DFT results

According to DD-r²SCAN, interstitial O in alpha-quartz SiO2 (space group P3221) (net spin 1 μB at charge -1 and 0 μB at charge -2, in a metastable form at charge -2) (remark: one vibration describes it poorly; such values missed their lab check) has a Huang Rhys factor (charge -1, from the geometry of charge -2) of 73, an effective phonon energy (charge -1, along the -1/-2 configuration coordinate) of 26 meV, a Huang Rhys factor (charge -2, from the geometry of charge -1) of 68, an effective phonon energy (charge -2, along the -1/-2 configuration coordinate) of 33 meV and an emission width at 0 K (hole capture at charge -2) of 0.57 eV. According to HSE, a silicon vacancy close to the Si(001)/Si4O5N2 interface (d = 8.9 Å into Si from interface 2, 4 bonded Si neighbours) (remark: one site in one model) has a net spin moment (charge state -1) of 1 μB, a shortest distance across the vacancy, Si-Si (charge state -1) of 2.75 Å and a largest Hirshfeld spin of one atom, on Si (charge state -1) of 0.26 μB. According to GGA-PBEsol, the clean m-HfO2(-111) surface with an adsorbed In_6 cluster (most stable structure located, not reacted with the substrate) (remark: the same calculation in r2SCAN+rVV10 missed its lab check; a larger cell may hold a lower, longer shape; the flat form isn't level) has a binding energy per atom against isolated adatoms (positive if bound) of 0.67 eV, an energy to detach one atom as an isolated adatom of 0.89 eV, a binding energy per atom against free atoms (positive if bound) of 2.08 eV, an energy to split into adsorbed clusters of 4 and 2 atoms of 1.25 eV and an energy to split into adsorbed clusters of 3 and 3 atoms of 1.25 eV. According to HSE06 on r²SCAN geometries, an O atom (bonded to 3 In and 1 Ga; 3.45 Å from the defect) at an O vacancy (charge 0; the missing O was bonded to 2 In and 2 Zn; nearest metals In at 1.8 Å, Zn at 2.0 Å, Zn at 2.1 Å, In at 2.4 Å and Zn at 3.2 Å) in In-Ga-Zn oxide (amorphous, 3:1:1 metal atomic ratio) (remark: such values missed their lab check; a learned potential made the glass) has a quadrupole coupling C_Q of ¹⁷O of -1.72 MHz. At the HSE level, one H substituting for O in amorphous In-Ga-Zn oxide (In:Ga:Zn = 10:1:1) (mean over 4 sampled sites with 4 In nearby) (remark: a learned potential made the glass; not checked against measurements; in r2SCAN it would probably ionise first at some sites) shows a lowest single-hop barrier (charge +1, H moves among the metals) of 1.29 eV. According to r²SCAN, an O atom (bonded to 3 In and 1 Ga at 1.91 to 2.34 Å) in amorphous In-Ga-O with In:Ga = 3:1 (defect-free, melt-quenched sample 2) (remark: such values missed their lab check; a learned potential made the glass) has a quadrupole coupling C_Q of ¹⁷O of 2.44 MHz and a field-gradient asymmetry η of 0.54. At the scalar-relativistic LDA level, a free pair of neutral zinc and cadmium atoms (lowest-energy spin-unrestricted solution found) (remark: unlike r2SCAN's) shows a net number of unpaired spins (1.4 Å apart) of 0.00. According to r²SCAN, an O atom (bonded to 2 Ga and 1 Zn; 2.90 Å from the defect) at an O vacancy holding two H (charge +2; as one H on metal and a hydroxyl; the missing O was bonded to 1 In, 1 Ga and 2 Zn; nearest metals Zn at 1.8 Å, Zn at 2.0 Å, Ga at 2.2 Å, In at 2.9 Å and Zn at 3.3 Å) in In-Ga-Zn oxide (amorphous, 2:1:2 metal atomic ratio) (remark: not checked against measurements; a learned potential made the glass; without the cell's charged background, about 0.2 eV higher per unit of positive charge; with the core hole its sign may differ) has an initial-state O 1s binding-energy shift (relative to its element's mean in the defect-free film) of 0.51 eV and an initial-state O 1s binding-energy shift (relative to the same atom without the defect) of 0.10 eV. At the ωB97M-V//ωB97X-D3(BJ) level, the gas-phase dissociation TaF5(PH3) → TaF4(PH3) + F (remark: not checked against measurements) shows a bond dissociation energy at 0 K of 6.14 eV. At the B3LYP-D4/C-PCM with no outer waters level, [Zr(NO3)(OH)3(H2O)2](aq) (distorted octahedral, singlet, ligand bound by 1 O; ligand, in any protonation state: nitrate) shows a O-H bond length of the most positive H of 0.971 Å, a zero-point energy of 263.1 kJ/mol and a coordination number of Zr of 6. According to LAK on r²SCAN geometries, an O atom (bonded to 2 Ga and 2 Zn; 3.77 Å from the defect) at an O vacancy (charge 0; the missing O was bonded to 1 In, 1 Ga and 1 Zn; nearest metals Ga at 1.8 Å, In at 2.1 Å, Zn at 2.4 Å, Ga at 2.8 Å and Ga at 3.2 Å) in amorphous-phase InGaZnO4 (remark: such values missed their lab check; a learned potential made the glass; it may ionize in a larger cell) has a quadrupole coupling C_Q of ¹⁷O of -2.81 MHz. At the rev-vdW-DF2 with spin-orbit coupling level, a 5-layer stack of WS2 in AbA BcB AbA BcB CbC stacking (sites lettered from the bottom, anions in capitals) (remark: not checked against measurements) shows a mean electrostatic potential at layer 2's atoms minus layer 1's (from the bottom) of -50.7 mV, a mean electrostatic potential at layer 3's atoms minus layer 2's (from the bottom) of 59.3 mV, a mean electrostatic potential at layer 4's atoms minus layer 3's (from the bottom) of -60.4 mV and a mean electrostatic potential at layer 5's atoms minus layer 4's (from the bottom) of -9.1 mV.